Calculated properties

## InGaZnO4 in the amorphous state, O atom (bonded to 4 Zn; 3.19 Å from the defect) at an O vacancy holding one H (charge -1; as H on metal; the missing O was bonded to 3 In and 1 Zn; nearest metals Zn at 1.5 Å, Zn at 1.7 Å, Zn at 1.8 Å, Zn at 2.4 Å and Zn at 3.2 Å)
r2SCAN meta-GGA results
remark: not checked against measurements; a learned potential made the glass; metals trap two of the electrons, and in HSE06 such forms are almost never as stable as charge +1; includes a lasting rearrangement of the glass; without the cell's charged background, about 0.2 eV higher per unit of positive charge; with the core hole its sign may differ
O 1s binding energy shift in the initial-state approximation, relative to the O mean in the pristine film: 0.23 eV
initial-state ΔBE(O 1s) vs. the same atom without the defect: 0.09 eV

## amorphous In-Ga-Zn oxide (In:Ga:Zn = 2:1:1), O atom (bonded to 1 In and 3 Ga; 2.83 Å from the defect) at an O vacancy (charge +2; the missing O was bonded to 2 Ga and 1 Zn; nearest metals Zn at 2.0 Å, Ga at 2.2 Å, Ga at 2.3 Å, Ga at 2.5 Å and Ga at 3.3 Å)
r2SCAN meta-GGA results
remark: not checked against measurements; a learned potential made the glass; without the cell's charged background, about 0.2 eV higher per unit of positive charge; with the core hole its sign may differ
O 1s binding energy shift in the initial-state approximation, relative to the O mean in the pristine film: 0.41 eV
initial-state ΔBE(O 1s) vs. the same atom without the defect: 0.38 eV